Calculated properties

Q: What does r²SCAN-D4//ωB97X-D3(BJ) give for the gas-phase dissociative electron attachment e⁻ + PbOCl → PbO + Cl⁻ (remark: not checked against measurements)?
A: The thermochemical threshold energy at 0 K is -1.47 eV.